DFT-HSE06 predicts that an aluminum dopant on a magnesium site (Al$_\text{Mg}$) in alpha-LiMgN in F$\bar{4}$3m has an acceptor transition level of the defect above the valence band maximum (HSE06) of 3.53 eV.